Calculated properties

bare iridium(111), reaction MoCl5 → MoCl4* + Cl*, surface cell area 1.02 nm² | optB88-vdW//r²SCAN+rVV10 (remark: r2SCAN+rVV10 missed its lab check on barriers) | activation barrier from the adsorbed state 0.18 eV | ETS − E(separated reactants) -3.19 eV
bare molybdenum(110), reaction Zr(NMe2)4 → C8H23N4Zr* + H* (by C-H scission; Zr(NMe2)4 = tetrakis(dimethylamido)zirconium), surface cell area 1.12 nm² | rev-vdW-DF2//r²SCAN+rVV10 (remark: r2SCAN+rVV10 missed its lab check on barriers; crowded by its periodic images) | activation barrier from the adsorbed state 0.42 eV | ETS − E(separated reactants) -2.98 eV
amorphous TiO2 with 4.1 OH per nm², reaction Mo(NtBu)2(NMe2)2 → Mo(NtBu)2(NMe2)* + NMe2* (Mo(NtBu)2(NMe2)2 = bis(tert-butylimido)bis(dimethylamido)molybdenum), 1.46 nm² cell | optB88-vdW//r²SCAN+rVV10 (remark: r2SCAN+rVV10 missed its lab check on barriers; a higher saddle may lie on the way; a lower path may exist; one patch of a glass that a learned potential made; the saddle covers only part of the step; the saddle may be that of another motion) | activation barrier from the adsorbed state 0.30 eV | ETS − E(separated reactants) -1.53 eV
bare cobalt(0001), reaction BuPO3H2 → C4H10O3P* + H* (by C-H scission; BuPO3H2 = butylphosphonic acid), surface cell area 1.47 nm² | r²SCAN+rVV10 (remark: this method missed its lab check on barriers) | activation barrier from the adsorbed state 1.23 eV | ETS − E(separated reactants) -0.52 eV
amorphous SiO2 surface with 1.4 free OH/nm², etch step (*O)3Si(OH) + HF(g) → (*O)2SiF(OH) + *OH (HF breaking the Si-O back bond), scission of the 1.66 Å bond at the Si with starting Si-O bonds of 1.62, 1.63, 1.65 and 1.66 Å, in-plane cell area 1.45 nm² | rev-vdW-DF2//r²SCAN+rVV10 (remark: r2SCAN+rVV10 missed its lab check on barriers; one patch of a glass that a learned potential made; one site of one small amorphous model; the surface is metastable, as it has a lower form) | activation energy from the adsorbed state 0.70 eV | relative TS energy (separated reactants = 0) 0.33 eV | activation energy of the reverse reaction 2.00 eV
clean Si0.75Ge0.25(001)-(2×1) surface of a layer commensurate with the silicon lattice (−1.0% in-plane strain), reaction SiH2Cl2(g) → SiHCl2* + H* (dissociative adsorption) at the two atoms of one dimer (bare Ge and bare Ge), 2.36 nm² supercell | rev-vdW-DF2//r²SCAN+rVV10 (remark: r2SCAN+rVV10 missed its lab check on barriers; one random arrangement of the alloy) | activation energy from the adsorbed state 0.67 eV | saddle-point energy relative to the separated reactants 0.23 eV | reverse reaction barrier 1.72 eV | ΔE‡_overall, largest rise from any state to a subsequent one 0.67 eV
Cl-terminated Si(100)-(2×1), one Cl per dimer atom, etch step Cl2(g) → Cl (held as an anion, near the surface but with no covalent bond to it) + Cl (on a further Si and a further Si), with the surface's Si-Si parted (the first reaction of Cl2 near the Si-Si back bond of (*Si)SiCl3; once the site has reacted with 2 Cl2; Ge in place of one of the site's Si neighbours), 1.18 nm² supercell | r²SCAN+rVV10 (remark: this method missed its lab check on barriers; a higher saddle may lie on the way; another bond may react more easily; includes the strain of a crowded layer) | activation energy from the adsorbed state 0.92 eV | transition-state energy vs. reactants at infinite separation 0.73 eV | Ea,rev 0.31 eV | max_(i<j) (Ej − Ei) along the reaction path 0.92 eV
pristine (100) surface of TiN, reaction SiPh(OMe)3 → C9H13O3Si* + H* (by C-H scission, with the H going to the surface's N; SiPh(OMe)3 = trimethoxy(phenyl)silane), surface cell area 1.16 nm² | RPBE//r²SCAN+rVV10 (remark: r2SCAN+rVV10 missed its lab check on barriers; crowded by its periodic images) | activation barrier from the adsorbed state 1.13 eV
a-Si3N4 surface bearing 4.3 NH2 groups and 4.3 NH groups per nm², reaction N-H* + Mo(PhEt)2 → N-Mo(PhEt)(PhEt·H)* (Mo(PhEt)2 = bis(ethylbenzene)molybdenum), surface cell area 1.16 nm² | ωB97M-V//r²SCAN+rVV10 (remark: r2SCAN+rVV10 missed its lab check on barriers; a lower path may exist; crowded by its periodic images; its edge-sharing tetrahedra may be unusually reactive; one patch of a glass that a learned potential made; the slab has a lower form) | activation barrier from the adsorbed state 2.31 eV
a-Si2N2O with NH2, OH and NH surface densities of 1.7, 3.4 and 3.4 nm⁻², reaction N-H* + Ru(tmm)(CO)3 → N-Ru(CO)3(tmm·H)* (Ru(tmm)(CO)3 = tricarbonyl(trimethylenemethane)ruthenium), surface cell area 1.18 nm² | r²SCAN+rVV10 (remark: this method missed its lab check on barriers; a lower path may exist; its edge-sharing tetrahedra may be unusually reactive; one patch of a glass that a learned potential made; the slab has a lower form) | activation barrier from the adsorbed state 1.47 eV | ETS − E(separated reactants) 0.73 eV
Si0.5Ge0.5(100)(2×1) with two Cl per dimer (one on each atom), etch step (*Ge)2(*GeCl)SiCl + HCl(g) → (*Ge)(*GeCl)SiCl2 + *GeH (HCl breaking the Si-Ge back bond), 1.22 nm² slab cell, reaction at the Si with starting bonds of 2.04 Å to Cl and 2.38, 2.39 and 2.46 Å to Ge, of which the 2.38 Å one is cleaved | RPBE//r²SCAN+rVV10 (remark: r2SCAN+rVV10 missed its lab check on barriers; one random arrangement of the alloy) | activation energy from the adsorbed state 2.23 eV | relative TS energy (separated reactants = 0) 2.29 eV | activation energy of the reverse reaction 1.21 eV | effective activation energy Ea,eff (greatest rise from any state to any later state) 2.29 eV
bare Cu(111), reaction Mo(MeCp)(CO)2(NO) → O* + C8H7MoNO2* (Mo(MeCp)(CO)2(NO) = dicarbonyl(methylcyclopentadienyl)(nitrosyl)molybdenum), 0.88 nm² cell | r²SCAN+rVV10 (remark: this method missed its lab check on barriers) | activation barrier from the adsorbed state 0.71 eV | ETS − E(separated reactants) -0.57 eV
hydroxylated α-Al2O3(0001), with 15.3 bridging OH per nm², reaction O-H* + O-AlMeCl* → (O)2AlCl* + CH4 (later ligand exchange; following O-H* + AlMe2Cl → O-AlMeCl* + CH4; the grafted Al is bonded to one O and two OH of the surface), 1.37 nm² cell | ωB97M-V//r²SCAN+rVV10 (remark: r2SCAN+rVV10 missed its lab check on barriers) | ΔE‡ 0.70 eV | reverse barrier from the adsorbed products 2.18 eV
amorphous Ta2O5 surface with an OH density of 4.7 nm⁻², reaction O-H* + Ru(EtCp)2 → O-Ru(EtCp)* + EtCpH (Ru(EtCp)2 = bis(ethylcyclopentadienyl)ruthenium), surface cell area 1.27 nm² | optB88-vdW//r²SCAN+rVV10 (remark: r2SCAN+rVV10 missed its lab check on barriers; one patch of a glass that a learned potential made; the slab has a lower form) | activation barrier from the adsorbed state 1.39 eV | ETS − E(separated reactants) -0.16 eV
bare m-HfO2(001) surface, etch step Br2(g) → Br (on 1 Hf and 1 O) + Br (on 2 Hf) (Br2 breaking its Br-Br bond), 1.06 nm² supercell | rev-vdW-DF2//r²SCAN+rVV10 (remark: not checked against measurements; a higher saddle may lie on the way; the saddle covers only a later part of the step; the surface is metastable, as it has a lower form) | activation energy from the adsorbed state 0.59 eV | transition-state energy vs. reactants at infinite separation -0.75 eV
H-passivated Si(001)-2×1, except at the reaction site, with a single Sn atom in the closest non-bonded top-layer site of the same type, reaction Si2H6(g) → SiH3* + SiH3* (dissociative adsorption) at the two atoms of one dimer (bare Si and bare Si), 2.36 nm² supercell | RPBE//r²SCAN+rVV10 (remark: r2SCAN+rVV10 missed its lab check on barriers) | activation energy from the adsorbed state 0.53 eV | saddle-point energy relative to the separated reactants 0.69 eV | reverse reaction barrier 2.55 eV | ΔE‡_overall, largest rise from any state to a subsequent one 0.69 eV